Within r²SCAN+rVV10 with independent particles and HSE06's gap, at 150 nm, MgB4O7 [P6122] (gap: HSE06, wavelength: 150, thickness: 500) is found to have a n at 150 nm (for ħω < direct Eg) of 1.85 and a refractive-index anisotropy Δn at 150 nm (when below the direct energy gap) of 0.009.